First-principles data

compound	space group	functional	result
Au1 Li1 S1	No. 63	DFT (r2SCAN)	calculated band gap 1.33 eV
HfTi2N	Cmc21	DFT (r2SCAN)	calculated band gap 0.00 eV
Au4Ni	I4/mmm	DFT-PBEsol	lattice constant a 2.894 Å; lattice constant c 18.67 Å; density 17.98 g/cm³; mean distance to the nearest neighbour 2.721 Å; mean distance from Au to its 12 nearest neighbours 2.840 Å
Cl1 I2 Zr1	No. 40	r²SCAN+D3(BJ)	lattice constant a 6.338 Å; lattice constant b 7.284 Å; lattice constant c 12.38 Å; density 4.422 g/cm³; mean distance to the nearest neighbour 2.735 Å; mean distance from Zr to its 8 nearest neighbours 2.884 Å